Simulation summary

According to DFT (PBEsol), orthorhombic HfTiO4 [Pnc2, No. 30] (+2.4% biaxial (001) strain at constant perpendicular cell length) has a harmonic mean of the directional hole effective masses of 1.411 m_e, an energy relative to the unstrained structure of 19.22 meV per atom and a ⟨σ_∥⟩ (tension positive) of 10.95 GPa. According to DFT (PBE), monoclinic InGaAlN3 [Cm, No. 8] (remark: doubtful) has a harmonic mean of the directional hole effective masses of 0.457 m_e. According to DFT (PBEsol), triclinic GeSnSi4N8 [P1, No. 1] ([100] axis strained uniaxially by -2.4%) (remark: doubtful) has a harmonic mean of the directional hole effective masses of 1.191 m_e. At the DFT (PBE) level, monoclinic HfTiN2O [Cm, No. 8] (shear strain of +1.12% between the [100] and [010] directions) shows a harmonic mean of the directional hole effective masses of 0.831 m_e.